CdSb2 [#98] was studied in r²SCAN+rVV10, where its crystallographic density Dx equals 6.26 g/cm³, its signed distance to the hull of all other phases (positive above) equals 20 meV per atom and its cohesive energy equals 2.32 eV atom⁻¹.